First-principles data

r2SCAN gives La2PdCuSb2O2 (P-4m2) a DOS near EF (about ±0.2 eV) of 0.428 states/eV per atom. LDA gives SrHfTeO6 (P312) (remark: doubtful) a harmonic average of the effective mass of holes over crystal directions of 4.960 m_0.